vdW-DF-cx gives copper(II) oxide (P42/mmc, tetragonal) (at 4 GPa) a calculated band gap Eg of 0.00 eV.
PBEsol gives Hf4VC5 (R-3m) a ΔHf of -0.85 eV per atom.